DFT results

DFT-PBEsol run on L21 AlCo₂Mn, Cu-on-Mn substitution, 1 out of 8 finished: ΔE_sub = 1.00 eV
rVV10 run on Bi₂Sb₂Se₃Te₃ (P2/m), sheet, 1L finished: cleaving energy = 0.43 J m-2
DFT (r2SCAN) run on pyrochlore Ca₂Nb₂O₇, Y-on-Ca substitution, 1 out of 8 finished: a-axis lattice constant = 10.43 Å, average nearest-neighbor distance at the 2-coordinate dopant site = 2.188 Å, lattice volume change on a per-atom basis = -0.112 %
hybrid DFT (HSE06) run on AgIrMoW, (001) film, ~10 Å thick, indexed on the ordered crystal's axes, outermost Mo replaced by Ta finished: electronic density of states near the Fermi level (within about 0.2 eV) = 0.442 states/eV per atom
HISS run on FePdRhZn(110) slab (F4̄3m), film 8.4 angstroms in thickness finished: workfunction = 4.46 eV
DFT (r2SCAN) run on InMgNiPd (F4̄3m), Cu-on-Pd substitution, with 25% copper finished: a-axis lattice constant = 6.271 Å, average nearest-neighbor distance at the 8-coordinate dopant site = 2.695 Å, lattice volume change on a per-atom basis = -0.995 %
DFT-PBEsol run on Al₄AsIn₄P₅Sb₂ (P1) finished: v_L (polycrystal) = 5.023 km/s, transverse acoustic velocity v_T in polycrystalline form = 2.757 km/s, Debye temperature from elastic wave velocities = 313.1 K
hybrid DFT (HSE06) run on PtPd3Al3Si (R3), Ag substituting for Pt, 1 in 4 finished: electronic density of states near the Fermi level (within about 0.4 eV) = 0.215 states/eV per atom
r2SCAN+D3(BJ) run on Sb₁₀Se₃ (R3̄m), S-on-Se substitution (6-fold site), 1 out of 12 finished: a-axis lattice constant = 4.221 Å, c-axis length = 73.81 Å, average nearest-neighbor distance at the 6-coordinate dopant site = 2.956 Å, lattice volume change on a per-atom basis = -0.341 %
SevenNet-l3i5 (machine-learned potential) run on SmTl(110) slab (Pm3̄m), film 5.5 angstroms in thickness finished: γ_surf = 0.54 J m-2
DFT (LDA) run on GaIn₃Rh₃ (R3̄m) (remark: doubtful: it includes the strain energy of another functional's geometry) finished: ΔE_f = -0.40 eV per atom
r2SCAN+D3(BJ) run on 3R-Se₂W (R3m) finished: a-axis lattice constant = 3.302 Å, c-axis length = 19.61 Å, ρ_calc = 9.193 g/cm3, mean nearest-neighbour distance = 2.530 Å, average nearest-neighbor distance around Se (CN = 3) = 2.531 Å; vs experimental value: Se2W (hexagonal, P63/mmc): density 9 g/cm³